LiAl (I41/amd), Mg substituting for Li, under -0.75% of biaxial strain in the (001) plane, 1 in 16 by rev-vdW-DF2 (remark: doubtful: it includes the strain energy of another functional's geometry) → energy of substitution 1.0 eV
BeZn3S3Se (P3m1), (11-20) surface, 3.7 Å film by HSE03 → calculated direct gap Eg,dir 4.283 eV
CoAuGeSi (Pmn21), (100) surface, 7.1 Å film by PBE → vacuum work function 4.7 eV
NbMoS4 (P-6m2), neutral S vacancy (next to 3 Nb), 24-atom cell, from the pure elements by PET-OMat-S (machine-learned potential) (remark: doubtful: it includes the strain energy of another functional's geometry) → formation enthalpy 2.3 eV
fluorite-type nickel disilicide, Sb substitutional on Si (Sb_{Si}), 1 of 16 replaced by r2SCAN+rVV10 → near-Fermi-level density of states (DOS, window half-width ≈ 0.4 eV) 0.297 states/eV per atom
AgCuAl2O4 (P-6m2) by vdW-DF-cx (remark: doubtful) → hole effective mass (harmonic mean over directions) 7.944 m_e
FeCa2O3Cl (P4/nmm), 2D form, number of layers: 2 by PBE+D3(BJ) → net magnetic moment μ 0.6 Bohr magnetons per atom
AgMg3, (0001) film, about 12 Å thick, with Li for the outermost Ag by PBE → vacuum work function 3.4 eV
VScB2 (P21/m) by PET-OMat-S (machine-learned potential) (remark: without LO-TO splitting) → highest phonon wavenumber at q = 0 (without LO–TO splitting) 791 cm⁻¹
Si2GeSn (Pmm2), neutral Sn antisite on the Si site (Sn_{Si}) (next to 2 Si and 2 Sn), in-plane biaxial strain of +2%, (001)-oriented ({001} in the tetragonal setting), supercell size 32 atoms, elemental reference states by PET-OMAD-S (machine-learned potential) → formation enthalpy 0.1 eV
GeSi5 (P3m1), neutral Si vacancy (V_{Si}) (site 7 of 10), in the germanium-rich limit, using a cell of 36 atoms by r2SCAN (remark: doubtful: it includes the strain energy of another functional's geometry) → formation enthalpy 4.0 eV
CdZnSeTe (R3m) by r2SCAN → calculated bandgap 1.2 eV
Al5GaN6 (P31m) by PBE → cell volume per atom 11 Å^3/atom
Zn2Hg7CdTe10 (P1) by Stillinger-Weber (force field) → incompressibility 44 GPa
phenacite-type germanium nitride(0001) slab, 6.2 Å thick by PBE → ionization potential 6.2 eV
Bi2O2ClBr (P21/m) by PBE+D3(BJ) → unit-cell edge length a 7.842 Å, length of lattice vector b 3.921 Å, c-axis lattice parameter 8.652 Å, crystallographic density Dx 7.892 g/cm³, mean nearest-neighbor separation 2.588 Å, lattice parameter β (conventional cell) 116.6 degrees
cubic gallium nitride(110) slab, 11.1 Å thick by SevenNet-l3i5 (machine-learned potential) → surface formation energy 1.7 J m⁻²
Sn2ZrS6 (C2/m) by LDA → cell volume per atom 22 Å^3/atom
ZrAl(11-20) slab (P-6m2), 10.8 Å thick by r2SCAN (remark: doubtful: it includes the strain energy of another functional's geometry) → surface formation energy 1.3 J m⁻²
wurtzite gallium arsenide(10-10) slab, 6.9 Å thick by GLLB-SC → calculated bandgap 1.8 eV; vs experimental value: bulk GaAs (zincblende, F-43m): band gap 1.43 eV
GaAlIn3As5(010) slab (Cm), 6.3 Å thick by PBE0@PBE → ionization potential 5.7 eV
VTaC2 (R-3m), (11-20) surface, 9.2 Å film by r2SCAN → vacuum work function 4.1 eV
VWS2Se2 (P3m1), P substitutional on S (P_{S}) (next to 3 W), 1 of 8 replaced by rev-vdW-DF2 → energy of substitution 1.8 eV
GaInSTe(100) slab (Pmn21), 8.2 Å thick by HSE06@PBE → ionization potential 5.7 eV